Compound  Space group  Case  experiment  Functional  Remark  Result
Ti₅Ge₂Sb  I4/mcm  neutral vacant Ge site, 32-site supercell, all Δμ = 0 relative to the elemental phases  -  PET-OMAD-S (machine-learned potential)  -  defect formation enthalpy ΔH_f 3.37 eV
Ba₃Au₄  Immm  -  -  HSE06 hybrid DFT  -  calculated bandgap 0.00 eV
PbSn₄SeTe₄  I4/mmm  (100) surface plane, 4.4-Å-thick slab  -  HSE06 hybrid DFT  -  calculated minimum vertical band gap 1.582 eV
FePd₃Cu  Cmcm  (001) surface plane, 7.7-Å-thick slab  -  DFT (PBEsol)  -  density of states N(E) averaged over approximately E_F ± 0.2 eV 0.774 states/eV per atom; spin polarization ratio near the Fermi energy -58.25 %; maximum local spin moment 3.332 μ_B
Ru2Co2NiAl5  Amm2  (010) surface, 4.1 Å film  -  PBEsol+DMFT  -  maximum PM-phase persistent d-shell moment 1.019 μ_B; highest instantaneous on-site magnetic moment of the d electrons 1.595 μ_B; mass enhancement m*/m 2.112
MgHgSe2  I-42d  (110) surface, 6.4 Å film  -  HSE06 hybrid DFT  -  electron affinity (EA) 3.82 eV
PdNi₂Si₂  P4/mbm  neutral vacant Si site, 30-site supercell, all Δμ = 0 relative to the elemental phases  -  DFT-LDA  doubtful: it includes the strain energy of another functional's geometry  defect formation enthalpy ΔH_f 1.85 eV
CaZnAsCl  R-3m  sheet, 1 layer  -  r²SCAN+D3(BJ)  -  ionization energy 5.07 eV
Mg3Pt7  C2/m  (100) surface, 20.8 Å film  -  HSE06 hybrid DFT  -  calculated bandgap 0.00 eV
Fe5Ir  Cmmm  (010) surface, 4.3 Å film  -  HSE06 hybrid DFT  -  work function Φ 3.31 eV
BaAuAl6  P4/mmm  neutral Al vacancy (5-fold site), 32-atom cell  -  HSE06 hybrid DFT  -  density of states N(E) averaged over approximately E_F ± 0.4 eV 0.240 states/eV per atom
Sc₂ZnN  Cmcm  (001) surface plane, 8.8-Å-thick slab  -  r2SCAN meta-GGA  -  average nearest-neighbor distance 2.293 angstrom; separation of the film's two opposite outermost atomic planes 6.685 angstrom; minimum interatomic distance 2.159 angstrom
Mg2GeO4  Fddd  -  Mg2GeO4 (spinel, Fd-3m): optical gap 5.1 eV (film, spectroscopic ellipsometry)  HISS  -  calculated minimum vertical band gap 6.116 eV; m_h* (harmonic average over directions) 1.343 m_e
enargite-type copper selenophosphate  -  Si at the P position, 1/4 substitution  -  r2SCAN meta-GGA  -  ΔE_sub -1.28 eV
Ir₂AuSi₂  I4/mmm  (101) surface plane, 10.4-Å-thick slab  -  r2SCAN meta-GGA  -  average nearest-neighbor distance 2.413 angstrom; separation of the film's two opposite outermost atomic planes 9.303 angstrom; minimum interatomic distance 2.267 angstrom
AuPSe₄  P1̄  As at the P position, 1/6 substitution  -  r²SCAN+rVV10+SOC  doubtful: it includes the strain energy of another functional's geometry  ΔE_sub 0.58 eV